According to GGA-PBEsol, Al3P3N8 (P-6) has an electron effective mass m* of 0.46 mₑ.

According to r²SCAN, ZrO2 (zirconium oxide) (#137) has an electron effective mass m* of 0.85 mₑ.

According to LDA, InGa3Se4 (#156) has an electron effective mass m* of 0.07 mₑ.

According to r²SCAN, In3Al2P5 (#44) (remark: doubtful) has an electron effective mass m* of 0.35 mₑ.

At the RPBE level, SiGeO4 (#4) (-1.5% biaxial strain in the (001) plane) shows an electron effective mass m* of 0.56 mₑ.

At the r²SCAN level, LaYGa2O6 (#164) shows an electron effective mass m* of 0.38 mₑ.

At the LDA level, SnGeO4 (#14) (+3% biaxial strain in the (001) plane) shows an electron effective mass m* of 0.15 mₑ.

At the LDA level, Sr2ScTaO6 (#123) (+1.8% shear strain between [110] and [001]) (remark: doubtful) shows an electron effective mass m* of 0.40 mₑ.